{"compound": "NiTiGe", "space_group": "P-6m2, hexagonal", "method": "SevenNet-0 (machine-learned potential)", "remark": "without LO-TO splitting", "highest-frequency Γ mode without LO–TO splitting [cm-1]": 241}
{"compound": "Al7Ag", "space_group": "P-1, triclinic", "method": "EAM (force field)", "remark": "without LO-TO splitting", "highest-frequency Γ mode without LO–TO splitting [cm-1]": 295}
{"compound": "Ti2SnTe6", "space_group": "C2/m, monoclinic", "method": "r2SCAN+rVV10", "remark": "without LO-TO splitting", "highest-frequency Γ mode without LO–TO splitting [cm-1]": 249}
{"compound": "Bi3SbO4F4", "space_group": "Cm, monoclinic", "method": "SevenNet-0+D3(BJ) (machine-learned potential)", "remark": "without LO-TO splitting", "highest-frequency Γ mode without LO–TO splitting [cm-1]": 585}
{"compound": "Pt5ZnP", "space_group": "P4/mmm, tetragonal", "method": "HSE06", "remark": "without LO-TO splitting", "highest-frequency Γ mode without LO–TO splitting [cm-1]": 343}
{"compound": "CdHg5Te6", "space_group": "P3m1", "method": "PBEsol", "remark": "without LO-TO splitting", "highest-frequency Γ mode without LO–TO splitting [cm-1]": 148}
{"compound": "AlRh2Ta", "space_group": "P4/mmm, tetragonal", "method": "LDA", "remark": "without LO-TO splitting", "highest-frequency Γ mode without LO–TO splitting [cm-1]": 340}
{"compound": "AgCu5", "space_group": "P4/mmm", "system": "-0.75% uniaxial strain along [110]", "method": "HSE06", "remark": "doubtful: the k-mesh, or the interpolation on it, may be too coarse; without LO-TO splitting", "highest-frequency Γ mode without LO–TO splitting [cm-1]": 224}
{"compound": "HgSbP", "space_group": "P3m1, trigonal", "method": "PET-OMAD-S (machine-learned potential)", "remark": "without LO-TO splitting", "highest-frequency Γ mode without LO–TO splitting [cm-1]": 254}
{"compound": "AlZnAgSc", "space_group": "F-43m, cubic", "method": "HSE06", "remark": "without LO-TO splitting", "highest-frequency Γ mode without LO–TO splitting [cm-1]": 238}
{"compound": "Cu2Ni3Y", "space_group": "P6/mmm, hexagonal", "method": "MACE-MPA-0 (machine-learned potential)", "remark": "without LO-TO splitting", "highest-frequency Γ mode without LO–TO splitting [cm-1]": 277}
{"compound": "NbTi2Zr3N6", "space_group": "P3m1, trigonal", "method": "MACE-MPA-0 (machine-learned potential)", "remark": "without LO-TO splitting", "highest-frequency Γ mode without LO–TO splitting [cm-1]": 501}
{"compound": "Al3Ga4NSb6", "space_group": "R3m, rhombohedral", "method": "r2SCAN", "remark": "without LO-TO splitting", "highest-frequency Γ mode without LO–TO splitting [cm-1]": 587}
{"compound": "CuZn2", "space_group": "P4/nmm, tetragonal", "system": "on the lattice of Ag2Cu", "method": "r2SCAN", "remark": "without LO-TO splitting", "highest-frequency Γ mode without LO–TO splitting [cm-1]": 168}
{"compound": "ordered Ti3Mo0.5W0.5Co2", "space_group": "I4/mmm, tetragonal", "method": "PBEsol", "remark": "without LO-TO splitting", "highest-frequency Γ mode without LO–TO splitting [cm-1]": 327}
{"compound": "Mg4LaY", "space_group": "F-43m", "system": "-4.5% biaxial strain in the (110) plane", "method": "vdW-DF-C09", "remark": "without LO-TO splitting", "highest-frequency Γ mode without LO–TO splitting [cm-1]": 376}